At the the RPA on formation and cohesion (on PBEsol's orbitals) level, RhSb (space group P6₃/mmc) shows a random-phase-approximation (RPA) formation energy of -0.51 eV/atom and a cohesive energy in the random-phase approximation of 4.57 eV/atom.
According to r²SCAN, RbNb₂O₄ (space group Cmc2₁) (remark: the magnetic order is undecided) has a net spin moment of 0.0 μ_B/atom.
According to r²SCAN, Cs₄PbO₄ (space group Cmcm) has a calculated band-gap energy of 2.3 eV.
According to PBE, GeB₂O₅ (space group P-42₁m) has a crystal density of 2.05 g cm⁻³, a ΔE vs. competing phases of 100 meV atom⁻¹ and a cohesive energy per atom of 5.97 eV/atom.
At the r²SCAN level, Y₃CHSe₂ (space group P6₃/mmc) shows a heat of formation of -1.5 eV/atom.
At the r²SCAN level, Fe₂Co₅Ir (space group I4/mmm) shows a heat of formation of -0.1 eV/atom.
According to PBE, PtHg₄ (space group Im-3m) has a calculated band-gap energy of 0.0 eV.
At the r²SCAN level, Cs2NaAlF6 (space group Fm-3m) shows a bulk modulus of 44 GPa.
At the r²SCAN+rVV10 level, GaAlP2 (space group P-4m2) shows a net spin moment of 0.0 μ_B/atom.
At the PBE level, α-Eu₂GeS₄ shows a largest local moment of 6.80 Bohr magnetons, a μ0M of 0.93 T and an energy of the lowest non-ferromagnetic order relative to the ferromagnetic state of 3 meV per magnetic atom.
At the PBE level, GdRh₃Si₂ (space group Imma) shows a modulus of rigidity (G) of 92.4 GPa and a modulus of elasticity of 235 GPa.
According to PBE, vanadium antimonate (space group I4₁md) has a heat of formation of -1.8 eV/atom.